Calculated properties

| formula | symmetry | case | functional | remark | result | experimental value |
|---|---|---|---|---|---|---|
| Cd4La | I4/mmm | +5.4% [100]/[001] shear strain | LDA | - | DOS near EF (about ±0.2 eV) 0.724 states/eV per atom; ΔE vs. the undeformed cell 6.040 meV atom⁻¹; tangential stress 1.481 GPa | - |
| ordered W0.5Mo0.5S1.25Te0.75 | Cm | - | PBE+D3(BJ) | - | unit-cell parameter a 15.86 Å; unit-cell edge length b 3.284 Å; unit cell dimension c 11.24 Å; calculated density 7.335 g/cc; ⟨dNN⟩ 2.478 Å; β angle of the conventional unit cell 121.5 ° | - |
| Ga4PAs2Sb | Cm | - | PBEsol | - | cell volume per atom 23 Å³/atom | - |
| BiCu | P6_3/mmc | - | PBE | - | DOS near EF (about ±0.2 eV) 0.418 states/eV per atom; avg. Fermi velocity vF 8.600 10⁵ m/s | - |
| CsCl-type SiRu | Pm-3m | on the lattice of AlRu | rev-vdW-DF2 | - | bulk modulus K 189 GPa | - |
| Cu | - | at p = 9 GPa | PBEsol | - | DOS near EF (about ±0.2 eV) 0.289 states/eV per atom; avg. Fermi velocity vF 11.02 10⁵ m/s; enthalpy relative to hcp -11.35 meV atom⁻¹ | - |
| C6Ta5 | P6_3/mcm | - | PBEsol | - | cell volume per atom 12 Å³/atom | - |
| TaMoSe4 | P-6m2 | +3% biaxial strain in the (0001) plane | revPBE | - | DOS near EF (about ±0.2 eV) 0.429 states/eV per atom | - |
| InPbS2 | P4/mmm | - | MACE-MPA-0 (machine-learned potential) | - | bulk modulus K 54 GPa | - |
| Al3As2Sb | P3m1 | under biaxial strain of +1% in the (0001) plane, other dimensions fixed | r2SCAN | - | ⟨dNN⟩ 2.516 Å; d_min(Sb–first shell) 2.608 Å; longest center-to-vertex distance in the Sb coordination polyhedron 2.681 Å | - |
| GeO7SiY2 | Cm | - | PBE | without LO-TO splitting | highest-frequency Γ mode without LO–TO splitting 989 cm^-1 | - |
| ordered CdS0.5Se0.5 | P-6m2 | under biaxial strain of +2.4% in the (0001) plane, other dimensions fixed | PBEsol+D3(BJ) | - | ΔE vs. the undeformed cell 12.89 meV atom⁻¹; half-trace of the in-plane stress tensor (compression negative) 3.806 GPa | - |
| InGaAs2 | Cm | -2.4% uniaxial strain along [100] | PBE | doubtful: the gap is so narrow that the bands may be crossed or inverted | calculated direct band gap 0.089 eV | Ga0.5In0.5As (alloy, F-43m): band gap 0.72 eV (polycrystal, 300 K, direct, n = 5e16 to 2.5e18 cm-3, photoconductivity) |
| ordered Ge0.5Si0.5O2 | P2_1 | +0.75% (001) biaxial strain | PBE | - | ΔE vs. the undeformed cell 0.070 meV atom⁻¹; half-trace of the in-plane stress tensor (compression negative) 0.372 GPa | - |
| CNNb2 | P4/mmm | - | optB88-vdW | - | DOS near EF (about ±0.2 eV) 0.462 states/eV per atom; avg. Fermi velocity vF 7.468 10⁵ m/s | - |
| GePdW | P-62m | - | PBE | - | lowest zone-centre optic mode frequency (negative when imaginary) -43.20 cm^-1 | - |
| wurtzite GaN | P63mc | +2% uniaxial strain along [0001], other dimensions held | PBEsol | - | ⟨dNN⟩ 1.954 Å; d_min(Ga–first shell) 1.954 Å; longest center-to-vertex distance in the Ga coordination polyhedron 1.976 Å | - |
| L10 FeNi | P4/mmm | +2% (001) biaxial strain | EAM (force field) | - | ΔE vs. the undeformed cell 3.485 meV atom⁻¹; half-trace of the in-plane stress tensor (compression negative) 2.430 GPa | - |
| LiZnP | F-43m | +1% uniaxial strain along [001] | PBEsol | - | static dielectric constant κ 15 | unstrained LiZnP (zincblende, F-43m): static permittivity 9.6 |
| CdF2 | - | two-dimensional crystal, uniaxial strain of +1.6% parallel to the shortest primitive vector | PBEsol | doubtful | hole effective mass mh* harmonically averaged over directions 2.003 m_0 | - |
| CGeSi2 | Pm | at p = 1.5 GPa | PW91 | - | cell volume per atom 16 Å³/atom | - |
| MoSi6W2 | C222 | under biaxial strain of +1% in the (001) plane, other dimensions fixed | PBEsol | - | ΔE vs. the undeformed cell 4.267 meV atom⁻¹; half-trace of the in-plane stress tensor (compression negative) 5.010 GPa | - |
| GePt6Si2 | P-6 | - | PBEsol | - | formation enthalpy -0.6 eV per atom | - |
| ordered Ga0.8Al0.2As | Cm | uniaxial strain ε = +1% along [010] | PBE0@PBE | - | calculated direct band gap 1.584 eV | Ga0.8Al0.2As (alloy, F-43m): band gap 1.7 eV (film, host layers of quantum well solar cell) |
| Zn2SSe | P3m1 | +1% uniaxial strain along [0001] | MACE-MPA-0 (machine-learned potential) | - | cell volume per atom 22 Å³/atom | - |
| rutile-type F2Mn | - | +1.2% (001) biaxial strain | HSE03 | not the ground state | calculated bandgap 3.5 eV | unstrained F2Mn (rutile, P42/mnm): band gap 9.0 eV |
| FeNi2Pt | R-3m | uniaxial strain ε = +1% along [0001] | PBEsol | - | DOS near EF (about ±0.2 eV) 1.038 states/eV per atom; avg. Fermi velocity vF 3.299 10⁵ m/s; degree of spin polarisation around EF -63.06 %; largest single-site spin moment (m_max) 2.665 Bohr magnetons; ΔE vs. the undeformed cell 1.097 meV atom⁻¹; axial stress under uniaxial loading (tensile positive) 3.063 GPa | - |
| V2WMoTe8 | P3m1 | +0.5% biaxial strain in the (0001) plane | revTPSS | - | net magnetization 0.2 μB per atom | - |
| In2GaAlS6 | Cm | - | PBEsol | - | formation enthalpy -0.7 eV per atom | - |
| Ta2NbAl9 | C2/m | - | PBE | - | cell volume per atom 16 Å³/atom | - |
| SnPt2S2Te3Se | - | sheet, +1.2% uniaxial strain along a shortest lattice vector | PBEsol | doubtful | hole effective mass mh* harmonically averaged over directions 0.833 m_0 | - |
| F3LiV | R-3 | under biaxial strain of -4.5% in the (0001) plane, other dimensions fixed | revTPSS | - | calculated bandgap 2.4 eV | - |